When the aqueous half-reaction [Sn(C6H4O2)(OH)4]²⁻ + 2 H⁺ + 2 e⁻ ⇌ [Sn(C6H4O2)(OH)2]²⁻ + 2 H2O (ligand, in any protonation state: catecholate) is calculated with ωB97M-V/SMD//B3LYP-D4 with 12 explicit outer waters (remark: the method's mean absolute error on like measurements is 0.19 V), the E°_red (vs. SHE) is -0.23 V. When initially adsorbate-free hexagonal La$_2$O$_3$(0001) bearing 5.8 adsorbed HF per nm² (1.20 nm² cell) is calculated with r2SCAN+rVV10 (remark: a rebuilt layer, which a real surface needn't reach), the mean net atomic charge (Bader) before modification, surface O that gains 1 added H neighbours is -1.38 e, the ⟨q$_{Bader}$⟩ after modification, surface O coordinated by 1 added H is -1.32 e, the average backbond length to La before the modification for surface O bound to 1 of the added H (intact backbonds only) is 2.347 Å and the ⟨d(O–La)⟩ of the intact back bonds after modification for surface O bonded to 1 of the added H atoms is 2.637 Å. We ran HSE06 + one-dimensional multiphonon theory on the Si–Pt complex (Si$_{i}$–Pt$_{Si}$) in Si (silicon) (net spin 1 μB at charge +1 and 0 μB at charge 0) (remark: it has rearranged away from the named sites; from an extrapolated curve; near or past the s-wave limit, so it only shows fast capture; such values missed their lab check badly, and real capture can be far faster) and found that its σ$_p$(T = 150 K) for direct multiphonon capture of a hole at a defect of charge 0 is 3.1e-14 cm². When nitrogen on the oxygen site near the interface of a-Al$_2$O$_3$ on a-InGaZn$_4$O$_7$ (2.2 Å into the amorphous InGaZn4O7 from interface 1, at a site bonded to 4 Zn) is calculated with HSE06 (remark: one site in one model), the total spin magnetisation in charge state +3 is 2 Bohr magnetons, the shortest bond distance from the N atom, to a neighbouring O, charge state +3 is 1.222 Å, the IAO charge of the N atom, charge state +3 is -0.42 e and the largest local magnetic moment by Hirshfeld analysis, on N, charge state +3 is 0.92 Bohr magnetons.